Computed values

We ran HSE06+D3 on InGa3Te3Se in #156 (ε_biax = +1.5% in the (0001) plane) and found that its calculated band gap is 1.0 eV.

We ran HSE06+D3(BJ) on Zr2SnPtSe8 in P3m1 and found that its calculated smallest direct gap is 1.176 eV.

We ran HSE on FrScO2 in #122 and found that its volume is 22 Å³ per atom.

When TiNiGe in P4/nmm is calculated with WC, the calculated band gap is 0.0 eV.